DFT results

tetragonal (P42/nmc) HfO2 with Y on 12.5% of the cation sites and compensating vacancies on 3.12% of the O sites, with the dopants filling adjacent cation planes in turn, normal to the polar phase's b axis, stress-free, Hf28Y4O62 cell by DFT-r2SCAN (remark: not checked against measurements; the tetragonal cell is distorted, and is tetragonal only on average) => calculated energy band gap (counting any defect levels) 4.81 eV
Pca2₁ Hf₀.₅Zr₀.₅O₂:N (3.12% anion-site substitution, 1.56% of O sites vacant for charge compensation), film constrained in plane to the (001) net of the polar phase, biaxially strained by -2%, own lowest-energy orientation, alloy modeled by one Hf₁₆Zr₁₆O₆₁N₂ SQS by HSE06 on r²SCAN+rVV10 geometries (remark: not checked against measurements) => calculated energy band gap (counting any defect levels) 4.73 eV
polar orthorhombic (Pca21) ZrO2 with Nd on 6.25% of the cation sites and compensating vacancies on 1.56% of the O sites, clamped to the polar phase's (001) plane at 0% biaxial strain, in its own lowest orientation, one quasi-random Zr30Nd2O63 cell by DFT-PBEsol (remark: not checked against measurements; 4f levels left out) => calculated energy band gap (counting any defect levels) 3.33 eV
AlN in the flat-layer P6_3/mmc-type hexagonal structure (planarity imposed), with Sr on 12.5% and Ti on 12.5% of cation sites, stress-free, Al₃₆Sr₆Ti₆N₄₈ SQS supercell, one configuration by HSE06 on r²SCAN+rVV10 geometries (remark: this method missed its lab check) => calculated energy band gap (counting any defect levels) 2.50 eV
non-polar orthorhombic (Pbcn) HfO2 with S on 1.56% of the anion sites, stress-free, Hf32O63S cell by DFT (LDA) (remark: not checked against measurements) => calculated energy band gap (counting any defect levels) 3.87 eV
polar orthorhombic (Pca21) HfO₂ with Tb on 6.25% of the cation sites and compensating vacancies on 1.56% of the O sites, stress-free, Hf₃₀Tb₂O₆₃ SQS supercell, one configuration by HSE06 on r²SCAN+rVV10 geometries (remark: not checked against measurements; 4f levels left out) => calculated energy band gap (counting any defect levels) 4.91 eV
antipolar orthorhombic (Pbca) HfO2 with Y on 6.25% of the cation sites and compensating vacancies on 1.56% of the O sites, with the dopants filling adjacent cation planes in turn, normal to the polar phase's c axis, stress-free, Hf30Y2O63 cell by HSE06 on r²SCAN+rVV10 geometries (remark: not checked against measurements) => calculated energy band gap (counting any defect levels) 4.98 eV
HfO₂ in the polar orthorhombic phase (space group Pca2_1, No. 29) with uncompensated V_O on 3.12% of O sites, (001) thin film, ε_biaxial = -2%, Hf₃₂O₆₂ supercell, coherent switching by interchange of the polar and spacer layers by HSE06 on r²SCAN+rVV10 geometries => calculated energy band gap (at the transition state) 2.29 eV
an NbOI2-type monolayer of NbOClBr (Cl and Br on alternate bridges, with the metals paired across Cl), relaxed from a polar start by HSE06 on r²SCAN+rVV10 geometries (remark: not checked against measurements) => calculated energy band gap 1.84 eV
antipolar orthorhombic (Pbca) HfO2 with Al on 6.25% of the cation sites and Ta on 6.25% of the cation sites, clamped to the polar phase's (001) plane at 0% biaxial strain, in its own lowest orientation, one quasi-random Hf28Al2Ta2O64 cell by HSE06 on r²SCAN+rVV10 geometries (remark: not checked against measurements) => calculated energy band gap (counting any defect levels) 5.31 eV
a bilayer of α-In2Se3-type Al2Se3 (fourfold side up) on α-In2Se3-type Al2Se3 (fourfold side down) in AbBcA CaBbC stacking, sites lettered from the bottom, anions in capitals by HSE06 on r²SCAN+rVV10 geometries (remark: not checked against measurements) => calculated energy band gap 2.30 eV
polar orthorhombic (Pca21) Hf₀.₅Zr₀.₅O₂ with Ca on 6.25% of the cation sites and compensating vacancies on 3.12% of the O sites, (001) thin film, in-plane biaxial strain +2%, one Hf₁₅Zr₁₅Ca₂O₆₂ quasirandom supercell, homogeneous ferroelectric switching along the polar/spacer layer-exchange path by HSE06 on r²SCAN+rVV10 geometries => calculated energy band gap (at the transition state) 5.08 eV
Ca₅O₁₃Sn₄ (Cmc2₁, No. 36) by HSE06 on r²SCAN+rVV10 geometries => calculated energy band gap 4.35 eV
polar orthorhombic (Pca21) Hf0.5Zr0.5O2 with Al on 6.25% of the cation sites and Ta on 6.25% of the cation sites, (001) film at -2% biaxial strain, one quasi-random Hf14Zr14Al2Ta2O64 cell, uniform polarization reversal with oxygen crossing the cation planes, through Pbcm by HSE06 on r²SCAN+rVV10 geometries => calculated energy band gap (at the transition state) 5.08 eV
polar orthorhombic (Pca21) HfO₂ with La on 12.5% of the cation sites and compensating vacancies on 3.12% of the O sites, (001) film, equibiaxial strain 0%, one SQS realization (Hf₂₈La₄O₆₂), lowest unconstrained path found for polarization switching in 32 f.u. by HSE06 on r²SCAN+rVV10 geometries => calculated energy band gap (at the transition state) 4.79 eV
a bilayer of BiTeBr (Br-Bi-Te from the bottom) on BiTeBr (Te-Bi-Br from the bottom) in AbC AbC stacking, sites lettered from the bottom, anions in capitals by HSE06 on r²SCAN+rVV10 geometries (remark: not checked against measurements) => calculated energy band gap 2.15 eV
Sr/Zr co-doped zinc-blende GaN (4.17% Sr and 4.17% Zr, as fractions of cation sites), stress-free, Ga₄₄Sr₂Zr₂N₄₈ SQS supercell, one configuration by HSE06 on r²SCAN+rVV10 geometries (remark: this method missed its lab check) => calculated energy band gap (counting any defect levels) 2.33 eV
La-doped antipolar orthorhombic Pbca ZrO₂ with 6.25% La on the cation sites and 1.56% charge-compensating O vacancies on the O sites, film constrained in plane to the (001) net of the polar phase, biaxially strained by 0%, own lowest-energy orientation, alloy modeled by one Zr₃₀La₂O₆₃ SQS by HSE06 on r²SCAN+rVV10 geometries (remark: not checked against measurements) => calculated energy band gap (counting any defect levels) 5.01 eV
polar orthorhombic (Pca21) Hf₀.₇₅Zr₀.₂₅O₂ with La on 12.5% of the cation sites and compensating vacancies on 3.12% of the O sites, σ = 0, Hf₂₁Zr₇La₄O₆₂ SQS (one configuration), homogeneous P reversal through Pbcm, O anions traversing the metal planes by HSE06 on r²SCAN+rVV10 geometries (remark: includes an atom's hop to another site) => calculated energy band gap (at the transition state) 5.08 eV
Mg-doped antipolar orthorhombic Pbca HfO₂ with 6.25% Mg on the cation sites and 3.12% charge-compensating O vacancies on the O sites, film constrained in plane to the (001) net of the polar phase, biaxially strained by -2%, own lowest-energy orientation, alloy modeled by one Hf₃₀Mg₂O₆₂ SQS by DFT-r2SCAN (remark: not checked against measurements) => calculated energy band gap (counting any defect levels) 4.55 eV
thulium-doped tetragonal HfO₂ (space group P42/nmc) with Tm on 6.25% of its cation sites and compensating vacancies on 1.56% of its O sites, stress-free, Hf₃₀Tm₂O₆₃ SQS supercell, one configuration by HSE06 on r²SCAN+rVV10 geometries (remark: not checked against measurements; 4f levels left out) => calculated energy band gap (counting any defect levels) 6.05 eV
rock-salt-structured MgO with Mg-site Zn substitution (1 in 16 f.u.), stress-free, space group Im-3m by DD-PBE0 on r²SCAN+rVV10 geometries (remark: not checked against measurements) => calculated energy band gap 7.62 eV
hexagonal wurtzite Al₀.₇₅Sc₀.₂₅N with a cation-site Be fraction of 2.08% and an anion-site O fraction of 2.08%, stress-free, Al₃₅Sc₁₂BeN₄₇O SQS supercell, one configuration by HSE06 on r²SCAN+rVV10 geometries (remark: this method missed its lab check) => calculated energy band gap (counting any defect levels) 4.80 eV
Mg-doped antipolar orthorhombic Pbca Hf₀.₅Zr₀.₅O₂ with 6.25% Mg on the cation sites and 3.12% charge-compensating O vacancies on the O sites, film constrained in plane to the (111) net of the polar phase, biaxially strained by +2%, own lowest-energy orientation, alloy modeled by one Hf₁₅Zr₁₅Mg₂O₆₂ SQS by DFT-r2SCAN (remark: not checked against measurements) => calculated energy band gap (counting any defect levels) 4.06 eV